DFT results

* bare copper(111), reaction AlCl3 → AlCl2* + Cl* at a full inhibitor layer of aniline (bound by aniline → C6H6N* + ½ H2; 5.4 per nm²), 1.48 nm² surface unit cell: r2SCAN+rVV10 (remark: an inhibitor lifts off the surface, over an unknown barrier; includes a rearrangement of the surface) QTAIM charge of the reacting Al atom at the transition state 2.46 e, QTAIM charge of the reacting Cl atom at the transition state -0.66 e
* amorphous Al2O3 with 7.2 OH per nm² after the reaction O-H* + Ru(EtCp)(NC4H4) → O-Ru(EtCp)* + pyrrole, reaction Ru(EtCp)* + H2 → RuH* + EtCpH, 1.11 nm² surface unit cell: ωB97M-V//r2SCAN+rVV10 (remark: not checked against measurements; from a constrained structure, not a true saddle; one patch of a glass that a learned potential made; the precursor's own reaction is doubtful; the reference surface relaxed to a lower form; the slab has a lower form) energy barrier with respect to the adsorbed state 0.97 eV, transition-state energy relative to the separated reactants 0.67 eV